First-principles data

Crystal  Space group  Case  Functional  Remark  Result
SiC (silicon carbide)  #186  interstitial oxygen at an a-type threading edge dislocation (TED), 4H form, slip vector 1/3⟨11-20⟩ on (1-100), line sense along [0001], best core structure found by energy, defect repeat distance along the line 10.1 Å  DFT-r2SCAN  not checked against measurements  (+2/+1) transition level above the bulk valence band maximum for the defect at the dislocation core 0.77 eV; (+1/0) transition level above the bulk valence band maximum for the defect at the dislocation core 1.29 eV; ε(0/-2) − E_VBM in the bulk 2.01 eV
Si  Fd-3m  Be on Si's site at the 30° Shockley partial, Burgers vector 1/6⟨112⟩, line along ⟨110⟩, glide plane (111), core structure: glide set, with its core atoms paired along the line, one defect per 15.4 Å of line  DFT-r2SCAN  not checked against measurements  (0/-1) transition level above the bulk valence band maximum for the defect at the dislocation core 0.30 eV; (-1/-2) transition level above the bulk valence band maximum for the defect at the dislocation core 0.63 eV; ε(0/-1) − E_VBM in the bulk 0.10 eV; ε(-1/-2) − E_VBM in the bulk 0.29 eV